Computed values

Rb2SiS3 in C2/m, at 300 K; r2SCAN+rVV10; phonon thermal conductivity along the a axis 0.68 W/mK; phonon thermal conductivity along b 1.0 W/mK; κph ∥ c 0.62 W/mK
Sr2Ni(SeO3)3 in P-1, temperature: 300 K; r2SCAN+U; κ_lat 1.2 W/mK; lattice thermal conductivity without isotope scattering 1.2 W/mK; lattice thermal conductivity of a polycrystal with 100 nm grains 1.1 W/mK; thermal diffusivity due to phonons 0.56 mm²/s; volumetric heat capacity at constant volume 2.16 MJ/(m³ K); Cv-weighted anharmonic phonon linewidth as % of frequency 4.0
majindeite (Mg2Mo3O8), temperature: 600 K; r2SCAN+U; κ_lat 8.6 W/mK; lattice thermal conductivity without isotope scattering 8.9 W/mK; lattice thermal conductivity of a polycrystal with 100 nm grains 5.9 W/mK; thermal diffusivity due to phonons 2.5 mm²/s; volumetric heat capacity at constant volume 3.44 MJ/(m³ K); Cv-weighted anharmonic phonon linewidth as % of frequency 2.0
YSiTe3 in P-31m, temperature: 300 K; r2SCAN+rVV10; κ_lat 3.4 W/mK; lattice thermal conductivity without isotope scattering 3.5 W/mK; lattice thermal conductivity of a polycrystal with 100 nm grains 2.1 W/mK; thermal diffusivity due to phonons 2.9 mm²/s; volumetric heat capacity at constant volume 1.17 MJ/(m³ K); Cv-weighted anharmonic phonon linewidth as % of frequency 0.88
La2OS2 in Cmc21, temperature: 300 K; DFT (r2SCAN); phonon thermal conductivity along the a axis 3.3 W/mK; phonon thermal conductivity along b 1.4 W/mK; κph ∥ c 2.0 W/mK
Rb2GeSi3O9 in P63/m, temperature: 300 K; DFT (r2SCAN); κ_lat 4.1 W/mK; lattice thermal conductivity without isotope scattering 4.2 W/mK; lattice thermal conductivity of a polycrystal with 100 nm grains 3.1 W/mK; thermal diffusivity due to phonons 1.9 mm²/s; volumetric heat capacity at constant volume 2.13 MJ/(m³ K); Cv-weighted anharmonic phonon linewidth as % of frequency 1.7
yttrium oxytungstate in P212121, temperature: 300 K; DFT (r2SCAN); phonon thermal conductivity along the a axis 3.4 W/mK; phonon thermal conductivity along b 3.3 W/mK; κph ∥ c 3.3 W/mK
double perovskite Ca2ScNbO6, temperature: 300 K; DFT (r2SCAN); κ_lat 5.0 W/mK; lattice thermal conductivity without isotope scattering 5.0 W/mK; lattice thermal conductivity of a polycrystal with 100 nm grains 3.8 W/mK; thermal diffusivity due to phonons 1.9 mm²/s; volumetric heat capacity at constant volume 2.68 MJ/(m³ K); Cv-weighted anharmonic phonon linewidth as % of frequency 2.4
La3TaO7 in P-1, temperature: 600 K; DFT (r2SCAN); κ_lat 2.2 W/mK; lattice thermal conductivity without isotope scattering 2.2 W/mK; lattice thermal conductivity of a polycrystal with 100 nm grains 1.9 W/mK; thermal diffusivity due to phonons 0.84 mm²/s; volumetric heat capacity at constant volume 2.57 MJ/(m³ K); Cv-weighted anharmonic phonon linewidth as % of frequency 6.7
Ag2P2O7 in C2/c, temperature: 600 K; DFT (r2SCAN); phonon thermal conductivity along the a axis 1.7 W/mK; phonon thermal conductivity along b 1.1 W/mK; κph ∥ c 1.4 W/mK
chromium(II) orthosilicate in Fddd, temperature: 300 K; r2SCAN+U; phonon thermal conductivity along the a axis 15 W/mK; phonon thermal conductivity along b 6.7 W/mK; κph ∥ c 21 W/mK
K3DySi2O7 in P63/mcm, temperature: 300 K; DFT (r2SCAN); phonon thermal conductivity along the a axis 1.1 W/mK; phonon thermal conductivity along b 1.1 W/mK; κph ∥ c 1.3 W/mK
ordered SnSe0.5S1.5 in Cm, temperature: 600 K; r2SCAN+rVV10; phonon thermal conductivity along the a axis 1.9 W/mK; phonon thermal conductivity along b 5.4 W/mK; κph ∥ c 5.5 W/mK
MgCoSiO4 in Pnma, temperature: 600 K; r2SCAN+U; phonon thermal conductivity along the a axis 2.7 W/mK; phonon thermal conductivity along b 4.5 W/mK; κph ∥ c 5.2 W/mK
ordered BaTe0.25S0.75 in Cmmm, temperature: 300 K; r2SCAN+rVV10; κ_lat 2.9 W/mK; lattice thermal conductivity without isotope scattering 2.9 W/mK; lattice thermal conductivity of a polycrystal with 100 nm grains 1.7 W/mK; thermal diffusivity due to phonons 2.5 mm²/s; volumetric heat capacity at constant volume 1.14 MJ/(m³ K); Cv-weighted anharmonic phonon linewidth as % of frequency 3.4
CuPdO2 in Pmna, temperature: 600 K; DFT (r2SCAN); phonon thermal conductivity along the a axis 24 W/mK; phonon thermal conductivity along b 24 W/mK; κph ∥ c 26 W/mK